A N atom occupying an O lattice site in monoclinic ZrO2 (charge +2, spin 1/2, on the O site with 3 Zr at a mean 2.09 Å, about C1 symmetry, nucleus: Zr with 6 O at 2.06 to 2.27 Å and 1 N at 2.26 Å, 2.26 Å from the atom with the most spin) was studied in PBEsol on HSE06 geometries, where its ⁹¹Zr quadrupole coupling constant CQ equals 20.6 MHz and its N↑ − N↓ in the atom's Voronoi cell equals -0.003 electrons.
Within r2SCAN on HSE06 geometries, a vacancy of Hf in HfZrO4 in Pc (polar orthorhombic phase, Hf and Zr in alternate (001) planes, charge -1, spin 1/2, about C1 symmetry, nucleus: Zr with 7 O at 1.98 to 2.29 Å, 4.63 Å from the atom with the most spin) (remark: the state is in doubt) is found to have a ⁹¹Zr quadrupole coupling constant CQ of 27.0 MHz and a N↑ − N↓ in the atom's Voronoi cell of 0.000 electrons.